Calculated properties

When a Zn atom (neighbours O at 1.90, 1.93, 2.01 and 2.13 Å; nearest metal Ga at 2.96 Å; 6.19 Å from the defect) at an O vacancy holding one H (charge 0; as H on metal; the missing O was bonded to 1 In and 2 Ga; nearest metals Ga at 1.8 Å, Ga at 2.3 Å, Ga at 3.1 Å, In at 3.4 Å and Ga at 3.5 Å) in amorphous In-Ga-Zn-O (In:Ga:Zn = 1:2:1) is calculated with HSE06 on r2SCAN geometries (remark: not checked against measurements; a learned potential made the glass; the isotropic part lacks core polarization; this form is never the stable one in HSE06), the isotropic ⁶⁷Zn hyperfine coupling constant is 11.4 MHz, the ⁶⁷Zn hyperfine principal value (smallest in magnitude) is 10.4 MHz, the intermediate-magnitude principal value of the ⁶⁷Zn hyperfine tensor is 10.9 MHz and the zinc-67 principal hyperfine parameter A of largest magnitude is 12.9 MHz.
We ran HSE06 on As-site O in aluminum arsenide AlAs (net magnetization 0 μB (q = +1), 1 μB (q = 0)) and found that its (0/+1) donor level above the valence band is 1.42 eV and its (0/+1) donor level below the conduction band is 0.66 eV.
We ran r2SCAN-D4/SMD//B3LYP-D4 on the [BF3-OSiH3]⁻ + OH⁻ reaction (B–O bond cleavage, aqueous, cluster model of borosilicate glass) (1 M etchant, +3 explicit H2O, direct reaction, no adduct formed) (remark: this method missed its lab check; continuum solvation is poor at so high a charge) and found that its relative Gibbs energy of the pre-reactive complex (25 °C, separated reactants as zero) is 29.3 kJ/mol, its free energy of the activated complex relative to the isolated reactants, new B-O bond forming as an old B-O bond breaks with H transfer, 25 °C is 179.6 kJ/mol and its ΔG(separated reactants → product complex) at 25 °C is -0.8 kJ/mol.
When a C atom (bonded to 3 H and Al) of intact adsorbed AlMeCl2 on adsorbate-free Ru (0001) facet (adsorbed at an areal density of 0.99/nm²) is calculated with r2SCAN ΔSCF on r2SCAN+rVV10 geometries (remark: its lab check passed, but had no case like this; at best metastable, as a reacted form is lower), the EB(C 1s) (EF = 0, calibrated to one experimental line) is 282.85 eV.
When a perovskite SrHfO3 supercell of 8 formula units with 1 Sr replaced by La and another 1 by Li (configuration: lowest-energy found, stress: none, space group: Pm, axes: pseudocubic (a ≤ b ≤ c)) is calculated with PBEsol on r2SCAN+rVV10 geometries (remark: not checked against measurements), the mean Born dynamical charge of strontium in the a direction is 2.46 e, the mean Born charge of strontium in the b direction is 2.56 e, the mean Z*cc(Sr) is 2.49 e, the mean Born dynamical charge of lanthanum in the a direction is 4.33 e, the mean Born charge of lanthanum in the b direction is 3.80 e and the mean Z*cc(La) is 3.94 e.
We ran LAK on r2SCAN geometries on an O atom (bonded to 3 Ga at 1.88 to 1.89 Å) in amorphous In-Ga-Zn oxide (In:Ga:Zn = 2:3:1) (defect-free, quenched sample 3) (remark: such values missed their lab check; a learned potential made the glass) and found that its C_Q(¹⁷O) is 5.26 MHz.
When B on Si's site next to interstitial O in zinc-blende SiGe [F-43m] (an ordered alloy, charge -1, C1 but nearly Cs symmetry, local vibrational mode: the 2nd highest of 6, mainly a stretch of Ge-B) is calculated with RPBE at r2SCAN's lattice (remark: the structure may be metastable in r2SCAN), the vibrational wavenumber in the harmonic approximation using a cell with 64 sites and a single k point is 605 cm^-1.
We ran DD-r2SCAN on Cu at an interstitial site next to O-site C in quartz (SiO2) [P3221] (net magnetization 1 μB (q = +2), 2 μB (q = +1)) (remark: may be a broken-symmetry spin state; the spin is unsure; one vibration describes it poorly; such values missed their lab check) and found that its Huang–Rhys factor in charge state +2, starting from the geometry of charge state +1 is 62, its effective vibrational quantum ħΩ at charge +2 along the generalized coordinate Q between charge states +2 and +1 is 18 meV, its Huang–Rhys factor in charge state +1, starting from the geometry of charge state +2 is 67, its effective vibrational quantum ħΩ at charge +1 along the generalized coordinate Q between charge states +2 and +1 is 16 meV, its emission FWHM at 0 K for electron capture in charge state +2 is 0.54 eV and its full width at half maximum of the emission band at 0 K for hole capture at charge +1 is 0.54 eV.
We ran r2SCAN+rVV10//rev-vdW-DF2 on NH2 on Ir(111) + 2.5 Me-amd/nm² precoverage (1.61 nm² cell, Me-amd: N,N'-dimethylacetamidinate) (remark: the same calculation in rev-vdW-DF2 missed its lab check on clean surfaces; the clean surface's cell may differ in width) and found that its adsorption energy difference from the bare surface (positive if weaker) is 0.37 eV.
We ran r2SCAN on Zr-site Sr next to O-site N in m-ZrO2 (C1-symmetric defect at the 3-fold O site, q = +3) and found that its ⟨d(N–O)⟩ over 2 O neighbors of the defect N is 1.269 Å and its total magnetic moment (spin contribution) is 0 μ_B.
When a Ge vacancy near the interface of pseudomorphic Si on Si0.75Ge0.25(001) (depth 7.5 Å into Si0.75Ge0.25 measured from interface 1, site with 2 Ge and 2 Si bonding partners, Fermi energy at the Si0.75Ge0.25 VBM, μ_Ge referenced to Ge) is calculated with HSE06 (remark: one site in one model; includes a wider rearrangement of the stack; not checked against measurements), the formation energy of the defect with charge q = +2 is 3.60 eV, the formation energy of the defect with charge q = +1 is 3.52 eV, the formation energy of the defect with charge q = 0 is 3.61 eV and the formation energy of the defect with charge q = -1 is 4.10 eV.
We ran B3LYP-D4/C-PCM on the first intermediate in the aqueous cleavage of the Hf-O bond of Hf(OSiH3)2(OH)-OSiH3 (a cluster model of a silicate of Hf) by HCl (3 further explicit waters, etchant at 1 mol/L, its parts already together, a path on which the metal first binds the new group; at this point: with the bond whole and a new group other than water on the metal) and found that its r(Hf–O_leaving) is 1.996 Å, its Hf–Cl bond distance (new bond) is 2.562 Å and its angle subtended at the central atom by the added group and the leaving group is 163 °.
We ran HSE06 on r2SCAN geometries on cubic SiC (3C, F-43m) with 3.12% of the carbon atoms replaced by cadmium (1.5×10²¹ cm⁻³) (periodic dopants in charge state q = 0, undoped lattice parameters from r2SCAN, w/o SOC) (remark: not checked against measurements) and found that its shift of the lowest majority-spin VBM-derived level upon doping is -0.284 eV, its spectral weight of the lowest level of the split valence band edge (majority spin) is 83 %, its doping-induced shift of the second-lowest level of the split valence band edge (majority spin) is 2.098 eV and its majority-spin spectral weight of the second-lowest level of the split valence band edge is 11 %.
We ran HSE06 on Au on Al's site in wurtzite AlN [P63mc] (charge +1, spin 3/2, about C3v symmetry, nucleus: Al with 4 N at 1.88 to 1.89 Å, 3.14 Å from the atom with the most spin, mean of 3 alike) (remark: the isotropic part lacks core polarization) and found that its isotropic hyperfine parameter a for ²⁷Al is -3.05 MHz and its ²⁷Al anisotropic hyperfine constant b (A∥ = a + 2b) is 0.43 MHz.
When an In atom (with a share of the trapped electrons; neighbours O at 2.09, 2.18, 2.23 and 2.42 Å; nearest metal Ga at 2.58 Å; 3.24 Å from the defect) at an O vacancy holding one H (charge -1; as H on metal; the missing O was bonded to 3 Ga; nearest metals Ga at 1.7 Å, Ga at 1.8 Å, Ga at 2.2 Å, In at 3.2 Å and Ga at 3.4 Å) in amorphous ternary oxide containing indium and gallium in a mole ratio of 1 to 5 is calculated with LAK on r2SCAN geometries (remark: such values missed their lab check, which had only other elements; a learned potential made the glass; metals trap two of the electrons, and in HSE06 such forms are almost never as stable as charge +1), the ¹¹⁵In NQCC (C_Q) is -331 MHz and the quadrupolar asymmetry is 0.67.
When the gas-phase ligand exchange Ir(acac)(cod) + AlI3 → Ir(cod)I + Al(acac)I2 (acac: acetylacetonate, cod: 1,5-cyclooctadiene) is calculated with transition-state theory with Eckart tunneling on PW6B95-D3(BJ)//ωB97X-D3(BJ) (remark: not checked against measurements; overstated, as the saddle lies below the reactants; the pair may be trapped as a complex), the log10 k_HPL at 100 °C (k in cm³/molecule/s) is -9.8, the log10 k_HPL at 200 °C (k in cm³/molecule/s) is -9.8, the log10 k_HPL at 300 °C (k in cm³/molecule/s) is -10.3 and the log10 k_HPL at 400 °C (k in cm³/molecule/s) is -11.2.
We ran LAK on r2SCAN geometries on an O atom (bonded to 3 In and 1 Ga at 1.91 to 2.45 Å) in amorphous In-Ga-Zn-O (In:Ga:Zn = 3:2:1) (melt-quench model no. 7, without defects) (remark: such values missed their lab check; a learned potential made the glass; the sign means little, as η is near 1) and found that its C_Q(¹⁷O) is -3.78 MHz.
When nitrogen trapped by the oxygen vacancy in ruthenium oxide RuO2 [P42/mnm] is calculated with PBEsol on rescaled r2SCAN geometries (remark: not checked against measurements; run without spin, though r2SCAN would give the crystal moments), the log₁₀(N_vac/N_host) for a trapped N fraction of 0.5 at T = 100 °C is -71.3, the log₁₀(N_vac/N_host) for a trapped N fraction of 0.5 at T = 400 °C is -39.3 and the log₁₀(N_vac/N_host) for a trapped N fraction of 0.5 at T = 800 °C is -24.5.
When Fe on Ga's site next to interstitial Be in wurtzite GaN [P63mc] (charge +1, Cs symmetry, local vibrational mode: the 2nd highest of 7) is calculated with r2SCAN (remark: may lie within the host's longitudinal optical band), the fraction of the mode's kinetic energy localized on the defect's Be atom is 0.29, the fraction of the mode's kinetic energy on an N atom 1.64 Å from the defect's Be (larger fraction of 2 such atoms) is 0.25, the KE(N)/KE(mode) for N at 1.64 Å from defect Be (lower ratio of 2 such atoms) is 0.24 and the angle between the c axis and the displacement of the defect Be atom is 85 °.
We ran r2SCAN on PBEsol geometries on randomly distributed Zn_Ru substitutional defects in Ru-Al compound RuAl [Pm-3m] (Ru-site fraction 12%, overall site fraction 6.1/100) and found that its Fermi-level DOS per atom is 0.54 states/(eV atom).
We ran r2SCAN on a dangling bond on a Ge atom back-bonded to three O atoms near the interface between nitrided GeO2 and Ge(001) (5.1 Å into the amorphous GeO2 from interface 1, total charge 0, reaction: Ge• + H2O → Ge-OH + H) (remark: one path at one site in one model; the released atom ends up bonded, not free; not checked against measurements) and found that its ETS − EIS is 1.61 eV, its back-reaction barrier, Eb,rev is 1.50 eV and its reaction energy (negative = exothermic) is 0.11 eV.
When B-site Mg in hexagonal BN (net magnetization 1 μB (q = 0), 0 μB (q = -1)) is calculated with DD-r2SCAN (remark: it has rearranged away from the named sites; such barriers missed their lab check, and real ones can be far lower), the nonradiative hole capture barrier in the Marcus approximation, charge state -1 before capture is 0.97 eV.
When the nonpolar Pbcn phase of HfO2 with 3.12% cation-site La and 1.56% anion-site H substitution (fully relaxed Hf31LaO63H supercell, one special quasi-random structure) is calculated with r2SCAN+rVV10, the ECN of H is 2.7 and the average bond distance of H to its bonded neighbors is 2.080 Å.
When the etch step *Mg + *OH + HCl(g) + H2O(g) → *Mg-Cl + H2O(g) + H2O(g) (HCl turning OH into H2O, with H2O as the proton's relay) on hydroxylated MgO(111) with 13.1 bridging OH per nm² (lateral cell size: 0.91 nm²) is calculated with rev-vdW-DF2//r2SCAN+rVV10 (remark: not checked against measurements; a higher saddle may lie on the way; a lower path may exist; the saddle covers only a later part of the step; the saddle may be that of another motion), the activation energy, Ea, relative to an intermediate is 0.82 eV, the barrier height relative to the separated reactants is -0.89 eV and the effective activation energy Ea,eff (largest rise from any state to any subsequent state, desorption included) is 1.37 eV.
When Cr at an interstitial site in 4H-SiC (4H, defect charge +1, N_unpaired = 1, free carriers ignored, 1e20 cm^-3 defects, mean over all directions) is calculated with PBEsol (partly with r2SCAN force constants) + T-matrix and Boltzmann transport (remark: the same calculation in r2SCAN missed its lab check on dopants that give free carriers; the defect's scattering is probably a little low; leaves out scattering by the defect's spin or reorientation), the κ_lat(200 K) is 370 W m⁻¹ K⁻¹, the κ_lat(400 K) is 158 W m⁻¹ K⁻¹ and the κ_lat(600 K) is 106 W m⁻¹ K⁻¹.
When the reaction Ti(NMe2)4 → Ti(NMe2)3* + NMe2* (dissociative adsorption) on GaAs(110) surface without adsorbates (1.35 nm² simulation cell) is calculated with r2SCAN+rVV10 (remark: this method missed its lab check on barriers; a higher saddle may lie on the way; the saddle covers only a later part of the step; the saddle covers only part of the step; the saddle may be that of another motion), the reverse barrier height Eb,rev is 0.47 eV.
When the reaction Hf-O + NH3 → Hf-NH2 + H-O of one molecule with one Hf-O bond in HfAl2O5 (amorphous) (at one 1.95 Å bond picked for a low transition state, with the attacked Hf bonded to 6 O, and the leaving O to 1 Al and 1 Hf at an angle of 161° to the bond, before the molecule comes) is calculated with r2SCAN+rVV10 (remark: a learned potential made the glass), the q_Bader(attacked Hf) is 2.63 e and the partial charge (Bader) on the leaving O is -1.45 e.
We ran HSE06-D3(BJ) on r2SCAN+rVV10 geometries on the Al2Te3/Al2Te3 bilayer with α-In2Se3-type layers, sixfold sides facing each other and stacking sequence AbBcA BaCcB (stacking listed bottom to top, anions in uppercase) (remark: not checked against measurements) and found that its potential step ΔV (upper minus lower vacuum) is 36.6 mV.
When a regular Si-N bond in the near-interface region between nitrided SiO2 and the polar faces of 4H-SiC (1.6 Å into the amorphous SiO2 from interface 1, the Si face, (0001), of 4H-SiC against nitrided SiO2, total charge 0, reaction: Si-N + HF → Si-F + H-N) is calculated with r2SCAN (remark: one path at one site in one model; may include a change elsewhere in the stack; not checked against measurements), the EIS relative to neutral site + HF(g) is -0.38 eV, the apparent reaction barrier measured from the isolated neutral site and gaseous HF is 0.83 eV and the final-state energy relative to the isolated neutral site and gas-phase HF is -0.48 eV.
When a threefold-coordinated Si with two O and one Ge neighbours near the SiO2/Ge(001) interface (1.1 Å into the amorphous SiO2 from interface 2, total charge 0, reaction: Si• + HCl → Si-Cl + H) is calculated with RPBE (remark: one path at one site in one model; the products have a lower arrangement; not checked against measurements), the back-reaction barrier, Eb,rev is 0.10 eV and the reaction energy (negative = exothermic) is 0.22 eV.
We ran rev-vdW-DF2 on r2SCAN+rVV10 geometries on the reaction Si-N + HBr → Si-Br + H-N of one molecule with one Si-N bond in Si4O5N2 (amorphous) (mean from a sample of 3 typical bonds) (remark: the same calculation in r2SCAN+rVV10 missed its lab check on reaction energies; a learned potential made the glass; many such bonds gave no path; at some sites the attacked bond doesn't fully break) and found that its net reaction energy E_rxn (reference: molecule in vacuum and empty glass matrix, negative values favorable) is 1.31 eV.
When dissociation of adsorbed CHCHC into adsorbed CHC and CH on the (101) surface of θ-CuAl2, Al/Cu-terminated is calculated with optB88-vdW//rev-vdW-DF2 (remark: the same calculation in rev-vdW-DF2 missed its lab check), the Ea from the adsorbed reactant is 1.52 eV.